Simulation summary

Task: estimate the r²SCAN result for MnPtCo2Ni4B8 (Cm, no. 8).
Answer: mean distance from Pt to its 7 nearest neighbours 2.244 Å and mean distance from Mn to its 7 nearest neighbours 2.142 Å